First-principles data

PBE0-D3(BJ)/SMD//B3LYP-D4 gives water attack on cluster-modeled GeSn (GeF3-SnH3) with Ge-Sn bond rupture in aqueous solution (3 additional explicit water molecules, pure water, associative pathway, not the lowest one found) (remark: this method missed its lab check) an activation free energy at 25 °C (largest rise from the reactants or any earlier minimum) of 169.3 kJ/mol.
PBE0-D3(BJ)/SMD//B3LYP-D4 gives H2F3⁻-mediated Ge–Si bond scission in the SiGe model cluster Ge(SiH3)(OH)2-SiH3 in water (3 extra explicit H2O, [etchant] = 1 M, associative alternative to the lowest pathway found) (remark: this method missed its lab check; ωB97M-V's barriers for Ge and SiGe are far above those from measured etch rates) an activation free energy at 25 °C (largest rise from the reactants or any earlier minimum) of 141.0 kJ/mol.
ωB97M-V/SMD//B3LYP-D4 predicts that Ge–H bond cleavage in the germanium cluster model Ge(GeH3)2(OH)-H by OH⁻ in aqueous solution (plus 3 explicit H2O, etchant conc. 1 M, proceeding associatively) (remark: this method missed its lab check; rough, as its top isn't a saddle; ωB97M-V's barriers for Ge and SiGe are far above those from measured etch rates) has an activation free energy at 25 °C (largest rise from the reactants or any earlier minimum) of 98.5 kJ/mol, a base-10 logarithm of the per-bond Eyring rate in s⁻¹ at 25 °C and an etchant concentration of 1 mol L⁻¹ of -4.5 and a log10 of the dilute-limit bimolecular TST rate constant per bond in M⁻¹ s⁻¹ at 25 °C of -4.5.
ωB97M-V/C-PCM//B3LYP-D4 predicts that the aqueous-phase hydrolysis of the Si-O linkage by H3O⁺ in the Si(OH)3-OSiF3 cluster representing SiO2 (plus 3 explicit H2O, etchant conc. 1 M, proceeding associatively) (remark: this method missed its lab check; probably too high, as the hydronium must stay beside the bond) has an activation free energy at 25 °C (largest rise from the reactants or any earlier minimum) of 84.3 kJ/mol and a base-10 logarithm of the per-bond Eyring rate in s⁻¹ at 25 °C and an etchant concentration of 1 mol L⁻¹ of -2.0.
DLPNO-CCSD(T)/CBS//B3LYP-D4 plus ωB97M-V/SMD solvation gives water attack on cluster-modeled SiO2 (Si(OH)3-OSiH3) with Si-O bond rupture in aqueous solution (no further explicit waters, etchant at 1 mol/L, an alternative to the lowest path found, direct path with no adduct) (remark: this method missed its lab check) an activation free energy at 25 °C (largest rise from the reactants or any earlier minimum) of 154.7 kJ/mol.
ωB97M-V/C-PCM//B3LYP-D4 predicts that the Ge–O cleavage reaction of GeH3-OH with HF2⁻ (solvent: water) (3 extra explicit H2O, [etchant] = 1 M, associative alternative to the lowest pathway found) (remark: this method missed its lab check; rough, as a constrained structure stands in for a saddle) has an activation free energy at 25 °C (largest rise from the reactants or any earlier minimum) of 63.8 kJ/mol.
r2SCAN-D4/SMD//B3LYP-D4 predicts that the aqueous cleavage of the Ge-Si bond of Ge(OSiH3)3-SiH3 (a cluster model of SiGe under its native oxide) by F⁻ (plus 3 explicit H2O, etchant conc. 1 M, proceeding associatively) (remark: this method missed its lab check; B3LYP-D4 and ωB97M-V disagree, so the saddle may be misplaced; ωB97M-V's barriers for Ge and SiGe are far above those from measured etch rates) has an activation free energy at 25 °C (largest rise from the reactants or any earlier minimum) of 146.3 kJ/mol and a base-10 logarithm of the per-bond Eyring rate in s⁻¹ at 25 °C and an etchant concentration of 1 mol L⁻¹ of -12.8.
r2SCAN-D4/SMD//B3LYP-D4 gives the aqueous cleavage of the In-O bond of In(OH)2(H2O)-OSn(OH)3 (a cluster model of an oxide of In, Ga, Zn or Sn, such as IGZO or ITO) by H3PO4 (3 additional explicit water molecules, 1 M etchant, pathway in which the metal first binds the incoming group) (remark: this method missed its lab check; the metal has fewer neighbors than in many solids, so may react far more easily than its film; the metal may hold too few waters; ωB97M-V's barriers on metals are below measured ones; forms with a further bridge, which can be much lower, were left out) an activation free energy at 25 °C (largest rise from the reactants or any earlier minimum) of 38.9 kJ/mol and a base-10 logarithm of the per-bond Eyring rate in s⁻¹ at 25 °C and an etchant concentration of 1 mol L⁻¹ of 6.0.
r2SCAN-D4/SMD//B3LYP-D4 predicts that the aqueous cleavage of the Si-Si bond of SiH(OH)-SiH2 in the ring SiH(OH)(SiH2)4 (a cluster model of amorphous silicon) by F⁻ (plus 3 explicit H2O, etchant conc. 1 M, proceeding associatively) (remark: this method missed its lab check) has an activation free energy at 25 °C (largest rise from the reactants or any earlier minimum) of 38.2 kJ/mol and a base-10 logarithm of the per-bond Eyring rate in s⁻¹ at 25 °C and an etchant concentration of 1 mol L⁻¹ of 6.1.
r2SCAN-D4/SMD//B3LYP-D4 predicts that the aqueous SiF3-OSi(OH)2F + H3PO4 reaction (Si–O cleavage, SiO2 cluster model) (3 extra explicit H2O, [etchant] = 1 M, associative alternative to the lowest pathway found) (remark: this method missed its lab check) has an activation free energy at 25 °C (largest rise from the reactants or any earlier minimum) of 47.0 kJ/mol.
ωB97M-V/C-PCM//B3LYP-D4 gives the aqueous cleavage of the Zn-O bond of Zn(OH)(H2O)2-OZn(OH)(H2O)2 (a cluster model of an oxide of In, Ga, Zn or Sn, such as IGZO or ITO) by OH⁻ (3 further explicit waters, etchant at 1 mol/L, hydrolysis) (remark: this method missed its lab check; the metal has fewer neighbors than in many solids, so may react far more easily than its film; the metal may hold too few waters; ωB97M-V's barriers on metals are below measured ones; forms with a further bridge, which can be much lower, were left out) an activation free energy at 25 °C (largest rise from the reactants or any earlier minimum) of 41.7 kJ/mol and a base-10 logarithm of the per-bond Eyring rate in s⁻¹ at 25 °C and an etchant concentration of 1 mol L⁻¹ of 5.5.
r2SCAN-D4/SMD//B3LYP-D4 predicts that the cleavage of the Si–O bond by aqueous F⁻ in the SiF3-OSiH3 cluster model of SiO2 (3 extra explicit H2O, [etchant] = 1 M, associative alternative to the lowest pathway found) (remark: this method missed its lab check; rough, as a constrained structure stands in for a saddle) has an activation free energy at 25 °C (largest rise from the reactants or any earlier minimum) of 43.3 kJ/mol.
PBE0-D3(BJ)/SMD//B3LYP-D4 gives the aqueous cleavage of the Ge-O bond of Ge(OH)3-OSiH3 (a cluster model of SiGe's oxide) by HO2⁻ (keeping its O-O bond) (3 further explicit waters, etchant at 1 mol/L, associative path) (remark: this method missed its lab check) an activation free energy at 25 °C (largest rise from the reactants or any earlier minimum) of 39.8 kJ/mol and a base-10 logarithm of the per-bond Eyring rate in s⁻¹ at 25 °C and an etchant concentration of 1 mol L⁻¹ of 5.8.
LC-ωPBE-D3(BJ)/SMD//B3LYP-D4 predicts that the aqueous cleavage of the Si-O bond of Si(CH3)(OH)2-OSiH3 (a cluster model of a low-k organosilicate) by HO2⁻ (keeping its O-O bond) (plus 3 explicit H2O, etchant conc. 1 M, proceeding associatively) (remark: this method missed its lab check) has an activation free energy at 25 °C (largest rise from the reactants or any earlier minimum) of 65.9 kJ/mol and a base-10 logarithm of the per-bond Eyring rate in s⁻¹ at 25 °C and an etchant concentration of 1 mol L⁻¹ of 1.3.
r2SCAN-D4/SMD//B3LYP-D4 predicts that the aqueous cleavage of the Ge-Ge bond of GeH(SiH3)2-GeH3 (a cluster model of SiGe) by HF2⁻ (3 further explicit waters, etchant at 1 mol/L, an alternative to the lowest path found, direct path with no adduct) (remark: this method missed its lab check; ωB97M-V's barriers for Ge and SiGe are far above those from measured etch rates) has an activation free energy at 25 °C (largest rise from the reactants or any earlier minimum) of 160.2 kJ/mol.
DLPNO-CCSD(T)/CBS//B3LYP-D4 plus ωB97M-V/SMD solvation predicts that the aqueous cleavage of the Si-O bond of Si(OH)2(O⁻)-OSiH3 (a cluster model of SiO2 in an alkali) by acid hydrolysis with H3O⁺ (3 further explicit waters, etchant at 1 mol/L, an alternative to the lowest path found, associative path) (remark: this method missed its lab check) has an activation free energy at 25 °C (largest rise from the reactants or any earlier minimum) of 86.5 kJ/mol.
DLPNO-CCSD(T)/CBS//B3LYP-D4 plus ωB97M-V/SMD solvation predicts that Si-Si scission by HF(aq) (Si model cluster: Si(OH)3-SiH3) (1 further explicit water, etchant at 1 mol/L, an alternative to the lowest path found, associative path) (remark: this method missed its lab check) has an activation free energy at 25 °C (largest rise from the reactants or any earlier minimum) of 109.3 kJ/mol.
PBE0-D3(BJ)/SMD//B3LYP-D4 gives aqueous-phase rupture of the Si–O linkage in Si(OH)F2-OSi(OH)3, a cluster mimicking SiO2, by HF2⁻ in the presence of NH4⁺ (3 more waters included explicitly, 1 mol dm⁻³ etchant with its components already associated, proceeds associatively) (remark: this method missed its lab check) an activation free energy at 25 °C (largest rise from the reactants or any earlier minimum) of 40.6 kJ/mol and a per-bond log10 TST rate (rate in s⁻¹) for 1 M preassociated etchant at T = 25 °C of 5.7.
DLPNO-CCSD(T)/CBS//B3LYP-D4 plus ωB97M-V/SMD solvation predicts that the aqueous cleavage of the Ge-O bond of Ge(OH)3-OSiH3 (a cluster model of SiGe's oxide) by H2O2 (keeping its O-O bond) (3 extra explicit H2O, [etchant] = 1 M, associative alternative to the lowest pathway found) (remark: this method missed its lab check) has an activation free energy at 25 °C (largest rise from the reactants or any earlier minimum) of 91.9 kJ/mol.
ωB97M-V/C-PCM//B3LYP-D4 predicts that the rupture of the Ge–N bond of Ge(OH)3-NHGe(OH)3 (a molecular model of the oxidised surface of germanium nitride) by the HF2⁻ anion in water (plus 3 explicit H2O, etchant conc. 1 M, proceeding associatively) (remark: this method missed its lab check) has an activation free energy at 25 °C (largest rise from the reactants or any earlier minimum) of 34.2 kJ/mol and a base-10 logarithm of the per-bond Eyring rate in s⁻¹ at 25 °C and an etchant concentration of 1 mol L⁻¹ of 6.8.
LC-ωPBE-D3(BJ)/SMD//B3LYP-D4 predicts that the splitting of the germanium–hydrogen bond of Ge(SiH3)F2–H (a cluster mimicking SiGe) by solvent water (in neat water with 3 additional explicit waters, associative route) (remark: this method missed its lab check; ωB97M-V's barriers for Ge and SiGe are far above those from measured etch rates) has an activation free energy at 25 °C (largest rise from the reactants or any earlier minimum) of 121.8 kJ/mol and a per-bond log10 TST rate (rate in s⁻¹) in water alone at T = 25 °C of -8.5.
ωB97M-V/SMD//B3LYP-D4 gives aqueous-phase Zn–O bond scission by HF in the Zn(OH)(H2O)2–OSn(OH)3 cluster model of In-, Ga-, Zn- or Sn-based oxides (IGZO, ITO, etc.) (3 additional explicit water molecules, 1 M etchant, pathway in which the metal first binds the incoming group) (remark: this method missed its lab check; the metal has fewer neighbors than in many solids, so may react far more easily than its film; the metal may hold too few waters; ωB97M-V's barriers on metals are below measured ones; forms with a further bridge, which can be much lower, were left out) an activation free energy at 25 °C (largest rise from the reactants or any earlier minimum) of 42.6 kJ/mol and a base-10 logarithm of the per-bond Eyring rate in s⁻¹ at 25 °C and an etchant concentration of 1 mol L⁻¹ of 5.3.
ωB97M-V/SMD//B3LYP-D4 gives the aqueous cleavage of the Si-Si bond of SiH2-SiH2 in the ring SiH2(SiH2)4 (a cluster model of amorphous silicon) by HF2⁻ (3 further explicit waters, etchant at 1 mol/L, associative path) (remark: this method missed its lab check; rough, as its top isn't a saddle) an activation free energy at 25 °C (largest rise from the reactants or any earlier minimum) of 78.3 kJ/mol, a base-10 logarithm of the per-bond Eyring rate in s⁻¹ at 25 °C and an etchant concentration of 1 mol L⁻¹ of -0.9 and a log10 of the dilute-limit bimolecular TST rate constant per bond in M⁻¹ s⁻¹ at 25 °C of -0.9.
ωB97M-V/SMD//B3LYP-D4 gives the aqueous Si(NH2)3-CH2SiH3 + HF reaction (Si–C cleavage, SiCN cluster model) (plus 3 explicit H2O, etchant conc. 1 M, proceeding associatively) (remark: this method missed its lab check; probably overstates the barrier, as another protonated group would leave first) a Gibbs free energy of activation ΔG‡ at 25 °C for the greatest climb from the reactants or any previously reached minimum (whether or not on the path) of 124.0 kJ/mol, a base-10 logarithm of the per-bond Eyring rate in s⁻¹ at 25 °C and an etchant concentration of 1 mol L⁻¹ of -8.9 and a log10 of the dilute-limit bimolecular TST rate constant per bond in M⁻¹ s⁻¹ at 25 °C of 0.2.